| formula | space group | system | method | result |
|---|---|---|---|---|
| Li2HgAl2S5 | Cm | P on S's site | r2SCAN, against HSE06's band edges | donor ionisation energy (EC − ED) 2.34 eV; acceptor ionisation energy (EA − EV) 1.21 eV; deepest defect level measured from the nearest band edge 1.21 eV; photon energy at the acceptor emission maximum 1.77 eV; classical barrier for nonradiative carrier capture 1.98 eV |
| Ca3BiI3 | I4132 | interstitial H | r2SCAN+rVV10, against HSE06's band edges | donor ionisation energy (EC − ED) 1.23 eV; acceptor ionisation energy (EA − EV) 0.92 eV; deepest defect level measured from the nearest band edge 0.92 eV |
| monoclinic RuPSe | P2₁/c | H interstitial | r2SCAN, against HSE06's band edges | donor ionisation energy (EC − ED) 0.39 eV; acceptor ionisation energy (EA − EV) 1.64 eV; deepest defect level measured from the nearest band edge 0.39 eV; H⁺ interstitial formation energy at the valence band edge 0.61 eV |
| rhombohedral Zn₃Li₄S₅ | R3m | P-for-S substitution | r2SCAN, against HSE06's band edges | donor ionisation energy (EC − ED) 2.20 eV; deepest defect level measured from the nearest band edge 1.18 eV; acceptor ionisation energy (EA − EV) 1.18 eV; classical barrier for nonradiative carrier capture 0.95 eV |
| monoclinic Bi₂Ba₂O₅ | P2₁/c | H interstitial | r2SCAN, against HSE06's band edges | donor ionisation energy (EC − ED) 0.36 eV; deepest defect level measured from the nearest band edge 0.36 eV; acceptor ionisation energy (EA − EV) 2.74 eV; H⁺ interstitial formation energy at the top of the valence band (chemical potential from H₂ gas) -1.43 eV |
| orthorhombic rubidium metatitanate | Cmce | H interstitial | r2SCAN, against HSE06's band edges | donor ionisation energy (EC − ED) 1.67 eV; acceptor ionisation energy (EA − EV) 3.95 eV; deepest defect level measured from the nearest band edge 1.67 eV; H⁺ interstitial formation energy at the top of the valence band (chemical potential from H₂ gas) -1.97 eV |
| hexagonal beryllium polonide | P6₃mc | H interstitial | r2SCAN, against HSE06's band edges | donor ionisation energy (EC − ED) 2.10 eV; acceptor ionisation energy (EA − EV) 0.28 eV; deepest defect level measured from the nearest band edge 0.28 eV; H⁺ interstitial formation energy at the valence band edge 1.75 eV |
| Sc2GaAlO6 | P21/c | interstitial F | r2SCAN, against HSE06's band edges | donor ionisation energy (EC − ED) 3.95 eV; acceptor ionisation energy (EA − EV) 2.72 eV; deepest defect level measured from the nearest band edge 2.72 eV |
| rhombohedral HfGaLaBaO₆ | R3 | Cu interstitial | r2SCAN, against HSE06's band edges | donor ionisation energy (EC − ED) 1.74 eV; acceptor ionisation energy (EA − EV) 4.44 eV; deepest defect level measured from the nearest band edge 2.34 eV |
| triclinic AlMg₃CuTe₅ | P1 | Ni-for-Cu substitution | r2SCAN+rVV10, against HSE06's band edges | donor ionisation energy (EC − ED) 1.91 eV; acceptor ionisation energy (EA − EV) 2.06 eV; deepest defect level measured from the nearest band edge 0.76 eV; photon energy at the acceptor emission maximum 1.73 eV; classical barrier for nonradiative carrier capture 4.04 eV |
| calcite-type GaBO3 | R-3c | O vacancy | r2SCAN, against HSE06's band edges | donor ionisation energy (EC − ED) 2.89 eV; acceptor ionisation energy (EA − EV) 5.61 eV; deepest defect level measured from the nearest band edge 2.89 eV |
| tetragonal AlGaCu₂Te₄ | I-4 | H interstitial | r2SCAN+rVV10, against HSE06's band edges | donor ionisation energy (EC − ED) 1.05 eV; acceptor ionisation energy (EA − EV) 0.54 eV; deepest defect level measured from the nearest band edge 0.54 eV; H⁺ interstitial formation energy at the valence band edge 1.48 eV |
| tetragonal W₃Bi₂Sr₂SiO₁₆ | P-4 | Cl-for-O substitution | r2SCAN+rVV10, against HSE06's band edges | donor ionisation energy (EC − ED) 1.03 eV; deepest defect level measured from the nearest band edge 1.03 eV |
| LiGa2ZrTa3O13 | P21 | interstitial H | r2SCAN, against HSE06's band edges | donor ionisation energy (EC − ED) 0.69 eV; acceptor ionisation energy (EA − EV) 4.43 eV; deepest defect level measured from the nearest band edge 0.69 eV; H⁺ interstitial formation energy at the top of the valence band (chemical potential from H₂ gas) -2.91 eV |
| garnet-type Sc₂Cd₃Ge₃O₁₂ | - | vacant O site | r2SCAN, against HSE06's band edges | donor ionisation energy (EC − ED) 1.55 eV; deepest defect level measured from the nearest band edge 1.55 eV |
| orthorhombic B₃As₂P | Cmc2₁ | H interstitial | r2SCAN, against HSE06's band edges | donor ionisation energy (EC − ED) 1.37 eV; acceptor ionisation energy (EA − EV) 0.71 eV; deepest defect level measured from the nearest band edge 0.71 eV; H⁺ interstitial formation energy at the valence band edge 2.63 eV |
| tetragonal AlGa₃Cu₄Te₈ | P-4 | H interstitial | r2SCAN+rVV10, against HSE06's band edges | donor ionisation energy (EC − ED) 1.03 eV; acceptor ionisation energy (EA − EV) 0.48 eV; deepest defect level measured from the nearest band edge 0.48 eV; H⁺ interstitial formation energy at the valence band edge 1.49 eV |
| NiAs-type magnesium sulphide | P6₃/mmc | N-for-S substitution | r2SCAN, against HSE06's band edges | donor ionisation energy (EC − ED) 3.74 eV; EA − EV for N 0.98 eV; deepest defect level measured from the nearest band edge 0.98 eV |
| trigonal AlBe₄C₂N | P3m1 | H interstitial | r2SCAN+rVV10, against HSE06's band edges | donor ionisation energy (EC − ED) 0.96 eV; acceptor ionisation energy (EA − EV) 0.94 eV; deepest defect level measured from the nearest band edge 0.94 eV; H⁺ interstitial formation energy at the valence band edge 1.10 eV |
| orthorhombic CaSr₂O₃ | Fddd | Ru interstitial | r2SCAN, against HSE06's band edges | donor ionisation energy (EC − ED) 1.44 eV; deepest defect level measured from the nearest band edge 2.40 eV; acceptor ionisation energy (EA − EV) 3.91 eV |
| Mg3ZnTe4 | Pmn21 | Sb on Te's site | r2SCAN, against HSE06's band edges | donor ionisation energy (EC − ED) 2.45 eV; acceptor transition level of the dopant relative to the valence-band maximum 0.96 eV; deepest defect level measured from the nearest band edge 0.96 eV |
| CuHgBe2InTe5 | P1 | interstitial H | r2SCAN, against HSE06's band edges | donor ionisation energy (EC − ED) 0.96 eV; acceptor ionisation energy (EA − EV) 0.77 eV; deepest defect level measured from the nearest band edge 0.77 eV; H⁺ interstitial formation energy at the top of the valence band (chemical potential from H₂ gas) 1.12 eV |
| alpha-mercuric sulfide | - | H interstitial | r2SCAN+rVV10, against HSE06's band edges | donor ionisation energy (EC − ED) 0.21 eV; acceptor ionisation energy (EA − EV) 2.00 eV; deepest defect level measured from the nearest band edge 0.21 eV |
| trigonal Ta₂Zn₄O₉ | P-3c1 | H interstitial | r2SCAN, against HSE06's band edges | donor ionisation energy (EC − ED) 1.38 eV; acceptor ionisation energy (EA − EV) 3.38 eV; deepest defect level measured from the nearest band edge 1.38 eV; H⁺ interstitial formation energy at the top of the valence band (chemical potential from H₂ gas) -1.75 eV |